Crystal & Space group & System & Functional & Remark & Result \\
\hline
FeAl6 & Cmcm & Ni substituting for Al (site 3 of 3), 1 in 24 & TM & - & density of states within about 0.4 eV of the Fermi energy 0.328 states/eV per atom \\
Zr3Ti3GaSb2 & P-62m & - & TM & - & density of states within about 0.4 eV of the Fermi energy 0.585 states/eV per atom \\
W2B & I4/mcm & Se_{B} center, 1 out of 8 & HSEsol & - & density of states within about 0.4 eV of the Fermi energy 0.424 states/eV per atom \\
Np2Pt2In & P4/mbm & - & DFT-LDA & not the ground state & density of states within about 0.4 eV of the Fermi energy 2.852 states/eV per atom; spin polarisation in the vicinity of the Fermi level 75.91 %; maximum local spin moment 3.417 μB \\